DFT-LDA run on Mg2Hf2CuAgZn2 in P-4m2 (remark: doubtful: it includes the strain energy of another functional's geometry) finished: energy of mixing from MgHfCuZn and MgHfAgZn in the F-43m structure = 1.114 meV/atom